Computed values

Task: estimate the PBEsol+DMFT result for CrCo3 (I4/mmm) (biaxially strained by -1% in the (001) plane).
Answer: maximum PM-phase persistent d-shell moment 0.449 μB, largest instantaneous d-electron local moment 2.051 μB and quasiparticle mass renormalization 1.618

Q: What does PBEsol+DMFT give for WMn2Al (P4/mmm)?
A: The maximum PM-phase persistent d-shell moment is 0.450 μB, the largest instantaneous d-electron local moment is 1.927 μB and the quasiparticle mass renormalization is 1.510.

Q: What does PBEsol+DMFT give for Ru4Rh3Co (Pm)?
A: The maximum PM-phase persistent d-shell moment is 0.684 μB, the largest instantaneous d-electron local moment is 1.644 μB and the quasiparticle mass renormalization is 1.429.

Task: estimate the PBEsol+DMFT result for FeIr3 (Pm-3m) (-1.6% uniaxial strain along [001]).
Answer: maximum PM-phase persistent d-shell moment 0.801 μB, largest instantaneous d-electron local moment 2.033 μB and quasiparticle mass renormalization 1.401

Task: estimate the PBEsol+DMFT result for Ti2Ir2Zn (P4/mbm) (in the Hf2Ir2Zn lattice).
Answer: maximum PM-phase persistent d-shell moment 0.144 μB, largest instantaneous d-electron local moment 1.578 μB and quasiparticle mass renormalization 1.129

Q: What does PBEsol+DMFT give for NiSe2 (Pa-3)?
A: The maximum PM-phase persistent d-shell moment is 0.185 μB, the largest instantaneous d-electron local moment is 1.074 μB and the quasiparticle mass renormalization is 1.318.

Q: What does PBEsol+DMFT give for Y2PtPd3 (R-3m)?
A: The maximum PM-phase persistent d-shell moment is 0.000 μB, the largest instantaneous d-electron local moment is 0.734 μB and the quasiparticle mass renormalization is 1.012.

Q: What does PBEsol+DMFT give for Ir2PtNiSi4 (Amm2)?
A: The maximum PM-phase persistent d-shell moment is 0.021 μB, the largest instantaneous d-electron local moment is 0.957 μB and the quasiparticle mass renormalization is 1.029.

Task: estimate the PBEsol+DMFT result for Ba2MnCrO6 (Fm-3m) (at 10 GPa).
Answer: maximum PM-phase persistent d-shell moment 2.777 μB and largest instantaneous d-electron local moment 3.015 μB

Task: estimate the PBEsol+DMFT result for Nb2Co (P-3m1) (-2% biaxial strain in the (0001) plane).
Answer: maximum PM-phase persistent d-shell moment 0.621 μB, largest instantaneous d-electron local moment 1.747 μB and quasiparticle mass renormalization 1.758

Task: estimate the PBEsol+DMFT result for CoPt2Cu2 (P-3m1) (-2.4% strain applied along the [0001] axis).
Answer: maximum PM-phase persistent d-shell moment 1.433 μB, largest instantaneous d-electron local moment 1.807 μB and quasiparticle mass renormalization 3.194

Q: What does PBEsol+DMFT give for ScPdNS (P4/mmm) (in the ScNiNS lattice)?
A: The maximum PM-phase persistent d-shell moment is 0.050 μB, the largest instantaneous d-electron local moment is 0.902 μB and the quasiparticle mass renormalization is 1.067.

Task: estimate the PBEsol+DMFT result for Mn3Cu2Zn3 (Immm).
Answer: maximum PM-phase persistent d-shell moment 3.354 μB and largest instantaneous d-electron local moment 3.521 μB

Q: What does PBEsol+DMFT give for C32H22CuN8O4S4 (P1)?
A: The maximum PM-phase persistent d-shell moment is 0.087 μB, the largest instantaneous d-electron local moment is 0.372 μB and the quasiparticle mass renormalization is 1.038.

Task: estimate the PBEsol+DMFT result for Cr5B3 (I4/mcm).
Answer: maximum PM-phase persistent d-shell moment 0.188 μB, largest instantaneous d-electron local moment 1.896 μB and quasiparticle mass renormalization 1.241

Task: estimate the PBEsol+DMFT result for Fe7Pd9 (I4/mmm) (biaxially strained by -0.5% in the (110) plane) (remark: not the ground state).
Answer: maximum PM-phase persistent d-shell moment 2.833 μB and largest instantaneous d-electron local moment 2.967 μB

Q: What does PBEsol+DMFT give for Cu3As2O8 (P-1) (-0.75% strain applied along the [100] axis) (remark: not the ground state)?
A: The maximum PM-phase persistent d-shell moment is 0.901 μB and the largest instantaneous d-electron local moment is 0.959 μB.

Q: What does PBEsol+DMFT give for SnPdTe3Se (P3m1) (biaxially strained by +1.5% in the (0001) plane)?
A: The maximum PM-phase persistent d-shell moment is 0.020 μB, the largest instantaneous d-electron local moment is 0.862 μB and the quasiparticle mass renormalization is 1.010.

Q: What does PBEsol+DMFT give for MnFeNi4Ga2 (P4/mmm) (+2% uniaxial strain along [001])?
A: The maximum PM-phase persistent d-shell moment is 3.495 μB and the largest instantaneous d-electron local moment is 3.655 μB.

Q: What does PBEsol+DMFT give for FeCu4CoAl6 (Amm2)?
A: The maximum PM-phase persistent d-shell moment is 0.661 μB, the largest instantaneous d-electron local moment is 1.713 μB and the quasiparticle mass renormalization is 1.561.

Task: estimate the PBEsol+DMFT result for MnFeCo4Ga2 (P4/mmm).
Answer: maximum PM-phase persistent d-shell moment 3.302 μB and largest instantaneous d-electron local moment 3.511 μB

Task: estimate the PBEsol+DMFT result for PbCr2O5 (P21/m) (remark: not the ground state).
Answer: maximum PM-phase persistent d-shell moment 1.895 μB and largest instantaneous d-electron local moment 2.286 μB

Task: estimate the PBEsol+DMFT result for TiVPb2S8 (P-3m1) (on the lattice of TiVSn2S8).
Answer: maximum PM-phase persistent d-shell moment 1.021 μB, largest instantaneous d-electron local moment 1.968 μB and quasiparticle mass renormalization 1.798

Task: estimate the PBEsol+DMFT result for FeO2Br (C2/m).
Answer: maximum PM-phase persistent d-shell moment 4.771 μB and largest instantaneous d-electron local moment 4.793 μB